formula	system	method	remark	mean initial-state ΔEB(O 1s) relative to the same atoms with no defect [eV]
amorphous mixed oxide of indium, gallium and zinc in the atomic proportions 2:3:1	16 O atoms (those within 4 Å of the defect) at an O vacancy holding one H (charge -1; as H on metal; the missing O was bonded to 1 In, 2 Ga and 1 Zn; nearest metals Ga at 1.6 Å, Ga at 1.8 Å, Zn at 2.5 Å, In at 2.8 Å and Ga at 3.3 Å)	r²SCAN	not checked against measurements; a learned potential made the glass; metals trap two of the electrons, and in HSE06 such forms are almost never as stable as charge +1; without the cell's charged background, about 0.2 eV higher per unit of positive charge	-0.08
amorphous In-Zn mixed oxide with a molar In-to-Zn ratio of 1:2	20 non-hydroxyl O atoms (those within 4 Å of the defect) at an O vacancy holding two H (charge +2; as one H on metal and a hydroxyl; the missing O was bonded to 2 In and 2 Zn; nearest metals In at 2.1 Å, Zn at 2.1 Å, Zn at 2.4 Å, In at 2.8 Å and Zn at 3.0 Å)	r²SCAN	not checked against measurements; a learned potential made the glass; without the cell's charged background, about 0.2 eV higher per unit of positive charge	0.18
amorphous In-Ga-Zn oxide (In:Ga:Zn = 1:2:1)	12 O atoms (those within 4 Å of the defect) at an O vacancy holding one H (charge -1; as H on metal; the missing O was bonded to 1 In and 2 Ga; nearest metals Ga at 1.7 Å, Ga at 2.1 Å, Ga at 2.5 Å, In at 3.2 Å and In at 3.4 Å)	r²SCAN	not checked against measurements; a learned potential made the glass; metals trap two of the electrons, and in HSE06 such forms are almost never as stable as charge +1; includes a lasting rearrangement of the glass; without the cell's charged background, about 0.2 eV higher per unit of positive charge	-0.09
amorphous mixed oxide of indium, gallium and zinc in the atomic proportions 3:2:1	13 O atoms (those within 4 Å of the defect) at interstitial H (charge -1; as H on metal; nearest metals In at 1.8 Å, In at 2.2 Å, Zn at 2.8 Å, In at 3.2 Å and Ga at 3.4 Å)	r²SCAN	not checked against measurements; a learned potential made the glass; usually not the lowest form at this charge; without the cell's charged background, about 0.2 eV higher per unit of positive charge	-0.20